First-principles data

amorphous oxide with a metal composition of In:Ga:Zn = 1:1:4, O atom (bonded to 1 Ga and 2 Zn; 3.15 Å from the defect) at an O vacancy holding one H (charge -1; as H on metal; the missing O was bonded to 1 In and 2 Zn; nearest metals Zn at 1.6 Å, Zn at 1.8 Å, In at 1.8 Å, In at 2.8 Å and Zn at 2.8 Å)
functional: HSE06 on r²SCAN geometries
remark: such values missed their lab check; a learned potential made the glass; metals trap two of the electrons, and in HSE06 such forms are almost never as stable as charge +1
oxygen-17 quadrupolar coupling C_Q: 4.24 MHz